At the r2SCAN+rVV10 level, the reaction O-H* + O-Al(acac)2* → (O)2Al(acac)* + Hacac (later ligand exchange; following O-H* + Al(acac)3 → O-Al(acac)2* + Hacac; the grafted Al is bonded to one O of the surface) on amorphous SiO2 with 4.1 OH per nm² (1.45 nm² cell) (remark: one patch of a glass that a learned potential made) shows a calculated E_LUMO − E_HOMO of the thin slab before the step (surface states counted) of 3.78 eV and a calculated thin-slab band gap with surface states for the activated complex of 3.75 eV.

At the HSE06-D3(BJ)//r2SCAN+rVV10 level, the etch step (*Ge)2(*GeH)GeH + HBr(g) → (*Ge)(*GeH)GeHBr + *GeH (HBr breaking the Ge-Ge back bond) on hydrogen-passivated Ge(100)-2×1 surface with one hydrogen atom on each dimer atom (1.28 nm² surface cell) (remark: its k-points omit Γ, so the gap may be too wide) shows a calculated thin-slab energy gap before the reaction step, taking surface states into account of 1.75 eV, a HOMO level of the slab before the etch step (E_vac = 0) of -5.11 eV, an E_LUMO − E_vac of the slab before reaction of -3.36 eV, a calculated thin-slab band gap including surface states after the reaction step and removal of any gaseous product of 1.79 eV, a vacuum-aligned highest occupied level of the product slab, free of gaseous products of -5.44 eV and a lowest unoccupied eigenvalue of the reacted slab, referenced to the vacuum level, with no gas-phase products present of -3.65 eV.

According to r2SCAN+rVV10, the etch step (*N)(*O)2Si(NH2) + HF(g) → (*N)(*O)SiF(NH2) + *OH (HF breaking the Si-O back bond) on a-Si2N2O (1.7 NH2 nm⁻², 3.4 OH nm⁻², 3.4 NH nm⁻²) (1.18 nm² slab cell, reaction at the Si with starting bonds of 1.63 and 1.64 Å to O and 1.71 and 1.72 Å to N, of which the 1.63 Å one is cleaved) (remark: its edge-sharing tetrahedra may be unusually reactive; one patch of a glass that a learned potential made; one site of one small amorphous model; the surface is metastable, as it has a lower form) has a calculated thin-slab energy gap with the products still on the surface, taking surface states into account of 4.50 eV.

According to HSE06-D3(BJ)//r2SCAN+rVV10, the etch step (*GeH)(*Si)2Si(OH) + HF(g) → (*GeH)(*Si)2SiF + H2O(g) (HF replacing OH) on Si0.5Ge0.5(100) with Si–OH and Ge–H on every dimer, alternating between the two sides of the row (reacting Si initially bonded to O (1.66 Å), Si (2.35 Å), Si (2.36 Å) and Ge (2.47 Å), breaking the 1.66 Å bond, cell area 1.22 nm²) (remark: its k-points omit Γ, so the gap may be too wide; one random arrangement of the alloy) has a calculated thin-slab energy gap before the reaction step, taking surface states into account of 1.89 eV, a HOMO level of the slab before the etch step (E_vac = 0) of -4.99 eV, an E_LUMO − E_vac of the slab before reaction of -3.10 eV, a calculated electronic band gap of the thin slab in the transition structure, with surface states included of 1.90 eV, a calculated thin-slab band gap including surface states after the reaction step and removal of any gaseous product of 1.89 eV and a vacuum-aligned highest occupied level of the product slab, free of gaseous products of -5.17 eV.

According to r2SCAN+rVV10, the reaction AlCH3(g) + H* → AlH(CH3)* (insertion in a surface bond) at a surface Si atom on H-capped 4H-SiC(11-20) (1.07 nm² supercell) (remark: its k-points omit Γ, so the gap may be too wide) has a calculated E_LUMO − E_HOMO of the thin slab before the step (surface states counted) of 3.95 eV, a calculated thin-slab band gap with surface states for the activated complex of 2.13 eV and a calculated E_LUMO − E_HOMO of the thin slab with the products on the surface (surface states counted) of 3.25 eV.

According to HSE06-D3(BJ)//r2SCAN+rVV10, the etch step (*N)SiF3 + HF(g) → *NH + SiF4(g) (HF breaking the last Si-N back bond, with a neighbouring group of the surface as the proton's relay; once the site has reacted with 2 HF) on a-Si3N4 with 4.3 NH2/nm² and 4.3 NH/nm² (Si site with initial Si-F bond lengths of 1.57, 1.58 and 1.59 Å and Si-N of 1.68 Å, cleavage of the 1.68 Å bond, 1.16 nm² surface cell) (remark: one patch of a glass that a learned potential made; one site of one small amorphous model; the reference surface relaxed to a lower form; the surface is metastable, as it has a lower form) has a calculated thin-slab energy gap before the reaction step, taking surface states into account of 4.88 eV, a HOMO level of the slab before the etch step (E_vac = 0) of -5.74 eV and an E_LUMO − E_vac of the slab before reaction of -0.86 eV.

According to HSE06-D3(BJ)//r2SCAN+rVV10, the etch step (*Si)Si(OH)3 + H2O(g) + H2O(g) → *SiH + H2O(g) + Si(OH)4(g) (H2O breaking the last Si-Si back bond, with a second H2O as the proton's relay; once the site has reacted with 2 H2O) on Si(110) surface with each topmost Si atom bonded to one H atom (1.25 nm² surface cell) (remark: its k-points omit Γ, so the gap may be too wide; may include the relief of strain in an etched pit) has a calculated thin-slab band gap including surface states after the reaction step and removal of any gaseous product of 2.55 eV, a vacuum-aligned highest occupied level of the product slab, free of gaseous products of -5.59 eV and a lowest unoccupied eigenvalue of the reacted slab, referenced to the vacuum level, with no gas-phase products present of -3.03 eV.

At the HSE06-D3(BJ)//r2SCAN+rVV10 level, the reaction GaMe3 → GaMe2* + Me* (dissociative adsorption) on monoclinic ZrO2(-111), bare (1.33 nm² supercell) (remark: the saddle may be that of another motion) shows a calculated thin-slab band gap with surface states for the activated complex of 3.99 eV.

At the r2SCAN+rVV10 level, the reaction O-H* + (O)2Zr(C5H5)(NMe2)* → (O)3Zr(C5H5)* + HNMe2 (later ligand exchange; following O-H* + ZrCp(NMe2)3 → O-Zr(C5H5)(NMe2)2* + HNMe2 and then O-H* + O-Zr(C5H5)(NMe2)2* → (O)2Zr(C5H5)(NMe2)* + HNMe2; the grafted Zr is bonded to three O of the surface) on hydroxylated m-HfO2(001) surface with 7.6 nm⁻² of bridging OH (1.06 nm² supercell) shows a calculated E_LUMO − E_HOMO of the thin slab before the step (surface states counted) of 3.61 eV and a calculated thin-slab band gap with surface states for the activated complex of 3.12 eV.

According to HSE06-D3(BJ)//r2SCAN+rVV10, the etch step *AlCl + HF(g) → *AlCl-F + H (on 1 O) (HF splitting its H-F bond) on surface-chlorinated α-Al2O3(0001) with terminal Cl and bridging OH coverages of 5.1 and 5.1 nm⁻², respectively (1.37 nm² surface cell) has a calculated thin-slab energy gap before the reaction step, taking surface states into account of 6.88 eV, a HOMO level of the slab before the etch step (E_vac = 0) of -9.46 eV, an E_LUMO − E_vac of the slab before reaction of -2.58 eV and a calculated thin-slab energy gap with the products still on the surface, taking surface states into account of 6.42 eV.

According to HSE06-D3(BJ)//r2SCAN+rVV10, the etch step *Ga + *NH2 + HF(g) + NH3(g) → *Ga-F + NH3(g) + NH3(g) (HF turning NH2 into NH3, with NH3 as the proton's relay) on (10-10)-oriented GaN with one Ga–NH2 bond per surface Ga and one N–H bond per surface N (0.99 nm² surface cell) has a calculated thin-slab energy gap before the reaction step, taking surface states into account of 3.57 eV, a HOMO level of the slab before the etch step (E_vac = 0) of -5.73 eV, an E_LUMO − E_vac of the slab before reaction of -2.15 eV, a calculated thin-slab band gap including surface states after the reaction step and removal of any gaseous product of 3.57 eV, a vacuum-aligned highest occupied level of the product slab, free of gaseous products of -6.06 eV and a lowest unoccupied eigenvalue of the reacted slab, referenced to the vacuum level, with no gas-phase products present of -2.48 eV.

At the HSE06-D3(BJ)//r2SCAN+rVV10 level, the etch step *AsH2 + *AsH → *As + AsH3(g) (AsH3 forming from AsH2 and a neighbouring AsH; once the site has reacted with 3 HBr) on clean GaAs(110) surface (1.35 nm² surface cell) (remark: its k-points omit Γ, so the gap may be too wide) shows a calculated electronic band gap of the thin slab in the transition structure, with surface states included of 2.07 eV.